DFT results

When AlCu₃Pt₄ (I4/mmm) ((001) biaxial strain, ε = +1%) is calculated with MACE-MPA-0 (machine-learned potential), the mean atomic volume is 14.0 A^3/atom.
When Ga₃Sr₄Ge (Pmm2) is calculated with vdW-DF2, the density of states within about 0.2 eV of the Fermi energy is 0.747 states/eV per atom.
We ran LDA on ZnH₁₂TeO₉ (R3) and found that its effective mass of electrons is 1.67 m_e.
When boron arsenide (P4₂/mnm) is calculated with PBEsol, the effective mass of electrons is 0.37 m_e.
We ran BLYP+D3 on GeGaSbSe (P3m1) (remark: doubtful: it relaxed to a cell whose proportions differ from the given one's by over 8%) and found that its mean atomic volume is 28.9 A^3/atom.
When C₃₂H₁₆O₆ (P2₁/c) is calculated with r²SCAN+rVV10, the calculated E_gap is 0.88 eV.
We ran PET-OMAD-S+D3(BJ) (machine-learned potential) on Ga₆InN₇ (R3m) (-1.5% uniaxial deformation along [11̄00]) and found that its strain energy E_s is 1.934 meV per atom and its longitudinal stress in uniaxial tension (+) or compression (−) is -3.524 GPa.
We ran r2SCAN on rock-salt indium nitride (using the HfN cell parameters) and found that its arithmetic mean of the Voigt and Reuss shear moduli is 145.4 GPa, its Hill-averaged Young's modulus is 373.3 GPa, its c11 is 476.9 GPa, its c12 is 192.0 GPa and its c44 is 147.5 GPa.
When Y₈C₂BiPb₃ (Amm2) is calculated with r²SCAN+rVV10, the density of states within about 0.4 eV of the Fermi energy is 0.438 states/eV per atom.
We ran r2SCAN on NiVSb (P6₃/mmc) and found that its net magnetization is 0.59 μ_B/atom.
We ran LDA on Cu₃BaO₄ (Cmmm) (+0.75% uniaxial deformation along [001]) (remark: doubtful) and found that its max. atomic spin moment m_s is 0.000 Bohr magnetons.
We ran TASK on ZrCdTlKS₄ (I222) (remark: doubtful) and found that its hole effective mass (harmonic mean over directions) is 1.014 m_e.
When Cr₅Te₆Se₂ (C2/m) is calculated with HSE06, the net magnetization is 1.12 μ_B/atom.
When Ti₄Ge₂SnPb (P2/m) is calculated with HSE06, the elastic-constant Debye temperature T_D is 263.6 K.
We ran rev-vdW-DF2 on In2SeS (R3m) and found that its effective mass of electrons is 0.08 m_e.
When VBaNaF₆ (P312) ((0001) biaxial strain, ε = +0.5%) is calculated with rSCAN, the net magnetization is 0.22 μ_B/atom.
When Mo4Ge3Sn (Amm2) (at 1 GPa) is calculated with r2SCAN, the mean atomic volume is 20.1 A^3/atom.
When Ge3C2 (I-4m2) (on the lattice of Si3C2) is calculated with r2SCAN (remark: doubtful), the density of states within about 0.2 eV of the Fermi energy is 0.403 states/eV per atom.
When InCr₅V₆ (Immm) (using the V₆Cr₅Al cell parameters) is calculated with r2SCAN (remark: doubtful: the average over energy may be far from the value at the Fermi level itself, and can even change the other way), the density of states within about 0.4 eV of the Fermi energy is 0.816 states/eV per atom.
When TaNiCo2 (P4/mmm) is calculated with LDA, the density of states within about 0.2 eV of the Fermi energy is 0.903 states/eV per atom, the average Fermi velocity is 2.059 10⁵ m/s, the spin polarization near E_F is -20.69 % and the max. atomic spin moment m_s is 0.251 Bohr magnetons.
When C₁₂H₁₀N₂Te₂ (P1) (at 3 GPa) is calculated with HISS, the calculated E_gap is 2.39 eV.
We ran PBEsol+DMFT on V₂PtS₆ (C2/m) (+2% uniaxial deformation along [010]) and found that its calculated E_gap is 0.00 eV.
When ordered ZnS₀.₅Se₀.₅ (Pmmn) is calculated with r2SCAN, the mean atomic volume is 17.5 A^3/atom.
We ran r²SCAN+rVV10 on Sn₂MnMgO₆ (R3) and found that its effective mass of electrons is 0.28 m_e.
When MgAgAs-type PtTiGe (sheared by +2.4% between the [001] and [110] axes) is calculated with r2SCAN (remark: doubtful), the effective mass of electrons is 0.57 m_e.
When C₈H₈I₄ (P2₁/c) is calculated with r²SCAN+D3(BJ), the minimum first-shell distance around I is 2.106 angstrom and the longest I–X distance (X = first-shell neighbor) is 2.114 angstrom.
We ran AM05 on L10 IrNb and found that its density of states within about 0.2 eV of the Fermi energy is 0.805 states/eV per atom and its average Fermi velocity is 6.250 10⁵ m/s.
We ran OFR2 on MoLiPO (Pmma) ((100) biaxial strain, ε = +2.4%) and found that its density of states within about 0.2 eV of the Fermi energy is 0.653 states/eV per atom, its strain energy E_s is 8.681 meV per atom and its ⟨σ_∥⟩ (tension positive) is 3.852 GPa.
We ran HSE06 on ZrMgTe₂ (P6₃/mmc) and found that its calculated E_gap is 0.47 eV.
We ran HSE06 on AgAu (P2₁/m) and found that its formation energy from the elements is -0.06 eV atom⁻¹. In the lab, Ag0.5Au0.5 (alloy, Fm-3m) shows a formation enthalpy of -0.95 kcal/mol (solid solution).
We ran PBEsol+D3 on BiIn₂Sb (P4̄m2) and found that its formation energy from the elements is -0.01 eV atom⁻¹.
We ran LDA on RbAg2AuS2 (C2/c) and found that its effective mass of electrons is 0.39 m_e.